Calculated properties

* AgTiTeO6 (C2/c): r2SCAN avg. spin mag. moment per Ag (own + induced) 1 μB